First-principles data

Zr4NiAg in P4/mcc, (101) surface, 4.1 Å film
functional: PBEsol
calculated energy gap: 0.00 eV

Sc3SiN in P4/mbm, no. 127
functional: r2SCAN
calculated energy gap: 0.00 eV

Ba5Mg4Ga in P4/mmm, no. 123
functional: HSEsol+SOC
calculated energy gap: 0.00 eV

YSbS3 in P21/m, (010) surface, 12.2 Å film
functional: HSE06
calculated energy gap: 2.19 eV

MgLaZn in P-62m, no. 189
functional: HSE06
calculated energy gap: 0.00 eV

Mg5Pd4In4(110) surface in I4/m, no. 87, 8.6 Å film
functional: PBEsol
calculated energy gap: 0.00 eV

Cd4ZnS5(11-20) surface in R3m, no. 160, 6.1 Å film
functional: r2SCAN
calculated energy gap: 2.26 eV

Hf2VC3(110) surface in I4/mmm, no. 139, 9.0 Å film
functional: HSE12s+SOC
calculated energy gap: 0.00 eV